First-principles data

cubic PtRh3Al4 (Im-3m, cubic) | HSE06 hybrid DFT | DOS near EF (about ±0.4 eV): 0.334 states/eV per atom
trigonal Ti2Co2NiSi4 (11-20) (P-3m1, trigonal), 3.8 Å thick | HISS (remark: doubtful: it includes the strain energy of another functional's geometry) | γ_surf: 1.93 J m-2
Fe2Pd8Au, (001) slab, thickness t ≈ 12 Å (ordered-cell indices), Cu substitution at the outermost Pd sites | DFT (PBEsol) | E_vac − EF: 4.59 eV
orthorhombic In3As2Sb (010) (Cmc2_1, orthorhombic), 11.4 Å thick | r2SCAN meta-GGA | average nearest-neighbor distance: 2.645 Å | slab thickness between the outermost nuclei: 9.459 Å | smallest interatomic separation: 2.539 Å
tetragonal InGa3P2As2 (P-4m2, tetragonal) | MS-PBEl | theoretical widest band gap in the vicinity of the Fermi level: 0.950 eV | theoretical E_gap (HOMO-LUMO): 0.950 eV
SnGeBi4Te8, sheet | HSE06 hybrid DFT | theoretical widest band gap in the vicinity of the Fermi level: 1.013 eV | theoretical E_gap (HOMO-LUMO): 1.013 eV
tetragonal TiTa2Nb5 (I4/mmm, tetragonal) | r2SCAN meta-GGA | unit-cell parameter a: 4.662 Å | unit-cell edge length c: 13.18 Å
tetragonal Ag8As (100) (I4/mmm, tetragonal), 8.7 Å thick | r2SCAN meta-GGA | γ_surf: 0.96 J m-2
tetragonal Mn2Pt9Sn (P4/mmm, tetragonal), Ti_Mn, 1-in-4 replacement | r2SCAN meta-GGA | unit-cell parameter a: 3.954 Å | unit-cell edge length c: 11.85 Å | mean dopant–neighbour distance over the 12 closest atoms: 2.762 Å | change in average atomic volume: 0.135 %
RbTiSe2, (001) film, about 8 Å thick (on the ordered crystal's own axes) | r2SCAN meta-GGA | electron affinity (EA): 3.89 eV
hexagonal HfIrGe (10-10) (P6_3mc, hexagonal), 11.0 Å thick | PET-OMat-S (machine-learned potential) (remark: doubtful: the cells may differ in a second way, such as a distortion that only some of them made, so their differences needn't come from the stated change) | γ_surf: 1.73 J m-2
trigonal Ni2AgIn (P-3m1, trigonal) | HSE06 hybrid DFT | DOS near EF (about ±0.4 eV): 0.443 states/eV per atom
trigonal RhNi2Te6 (P-31m, trigonal) | HSE06 hybrid DFT | DOS near EF (about ±0.2 eV): 0.275 states/eV per atom
hexagonal NbSe2 (niobium(IV) selenide) (P6_3/mmc, hexagonal), Re_Nb (site 1 of 2), 1-in-12 replacement | r2SCAN+D3(BJ) (remark: doubtful: a reported test of magnetic order or of stability may not show what is said of it) | DOS near EF (about ±0.4 eV): 0.550 states/eV per atom
SrAuBi (P63mc), neutral Bi vacancy, 24-atom cell | DFT-LDA | theoretical E_gap (HOMO-LUMO): 0.000 eV
rhombohedral TiSe2O6 (R3, rhombohedral), vanadium replacing Ti, 1-in-4 replacement | r2SCAN+rVV10 | net spin magnetisation per cell: 1 μ_B | highest spin magnetic moment among all atomic sites: 1.003 μ_B